5-fold site on the ScF₃(100) surface, reaction Sc* + 3 F* + 2 NH3(g) → Sc vacancy + ScF3(NH3)2(g) at a top Sc atom (originally bonded to 5 F), 1.62 nm² slab cell by rev-vdW-DF2//r2SCAN+rVV10 (remark: not checked against measurements; the vacancy's form may be peculiar to r2SCAN+rVV10) => overall reaction energy, normalized per atom removed 2.66 eV
HfOF₂ in amorphous form, reaction Hf* + 4 F* + 2 SiBr4(g) → Hf vacancy + HfF2Br2(g) + 2 SiFBr3(g) at a top Hf atom (originally bonded to 6 F), 1.39 nm² slab cell by r2SCAN+rVV10 (remark: this method missed its lab check on which materials etch; one site of one small amorphous model) => overall reaction energy, normalized per atom removed 2.22 eV
bulk GaF3 (R-3c), etch reaction GaF3(s) + 2 CH3OH(g) → GaF(OCH3)2(g) + 2 HF(g) by HSE06-D3(BJ)//r2SCAN+rVV10 (remark: only r2SCAN+rVV10 has a lab check's verdict) => overall reaction energy, normalized per atom removed 2.99 eV
NiCl₂ (bulk) (R-3m), etch reaction NiCl2(s) + 2 PF3(g) → NiCl2(PF3)2(g) by ωB97M-V//r2SCAN+rVV10 (remark: only r2SCAN+rVV10 has a lab check's verdict) => overall reaction energy, normalized per atom removed 1.40 eV
Ga₂O₃ (bulk) (C2/m), etch reaction 1/2 Ga2O3(s) + 3 CF3COOH(g) → Ga(CF3COO)3(g) + 1.5 H2O(g) by RPBE//r2SCAN+rVV10 (remark: only r2SCAN+rVV10 has a lab check's verdict) => overall reaction energy, normalized per atom removed 0.11 eV
(110) facet of ZnF₂, reaction Zn* + 2 F* + HCOOH(g) → Zn vacancy + ZnF(HCOO)(g) + HF(g) at a top Zn atom (originally bonded to 5 F), 1.65 nm² slab cell by ωB97M-V//r2SCAN+rVV10 (remark: r2SCAN+rVV10 missed its lab check on which materials etch) => overall reaction energy, normalized per atom removed 3.67 eV
LaF3(0001), reaction La* + 3 F* + 3 HNMe2(g) → La vacancy + La(NMe2)3(g) + 3 HF(g) at a top La atom (originally bonded to 9 F), 1.33 nm² cell by r2SCAN+rVV10 (remark: this method missed its lab check on which materials etch) => overall reaction energy, normalized per atom removed 10.87 eV
HfF₄ (bulk) (C2/c), etch reaction HfF4(s) + 3 CH4(g) → HfF(CH3)3(g) + 3 HF(g) by r2SCAN+rVV10 => overall reaction energy, normalized per atom removed 9.96 eV
fluorinated w-ZnO(101̄0) (11.9 F/nm²), reaction Zn* + 2 F* + 2 HCOOH(g) → Zn vacancy + Zn(HCOO)2(g) + 2 HF(g) at a top Zn atom (originally bonded to 4 F and 1 O), 1.34 nm² slab cell by ωB97M-V//r2SCAN+rVV10 (remark: r2SCAN+rVV10 missed its lab check on which materials etch; the surface is metastable, as it has a lower form) => overall reaction energy, normalized per atom removed 2.17 eV
fluorinated monoclinic ZrO2(-111), with 18.0 F per nm², reaction Zr* + 4 F* + 4 HCl(g) → Zr vacancy + ZrCl4(g) + 4 HF(g) at a top Zr atom (originally bonded to already come out onto the surface, 6.4 Å from its site, and has 6 F), in a rebuilt form of the surface, 1.33 nm² cell by r2SCAN+rVV10 (remark: this method missed its lab check on which materials etch; the surface has many rebuilt forms, and lower ones may exist; the surface is metastable, as it has a lower form) => overall reaction energy, normalized per atom removed 3.32 eV
AlOF in amorphous form, reaction Al* + 3 F* + HCOOH(g) → Al vacancy + AlF2(HCOO)(g) + HF(g) at a top Al atom (originally bonded to 4 F and 2 O), after surface restructuring, in a cell of 1.39 nm² by HSE06-D3(BJ)//r2SCAN+rVV10 (remark: r2SCAN+rVV10 missed its lab check on which materials etch; one site of one small amorphous model) => overall reaction energy, normalized per atom removed 4.93 eV
F-terminated α-Al₂O₃(0001) (10.2 F/nm²), reaction Al* + 3 F* + 3 Si(CH3)3(OCH3)(g) → Al vacancy + Al(OCH3)3(g) + 3 SiF(CH3)3(g) at a top Al atom (originally bonded to 3 F and 3 O), after surface restructuring, in a cell of 1.37 nm² by ωB97M-V//r2SCAN+rVV10 (remark: r2SCAN+rVV10 missed its lab check on which materials etch; the starting site has a lower form; the surface has many rebuilt forms, and lower ones may exist) => overall reaction energy, normalized per atom removed 4.53 eV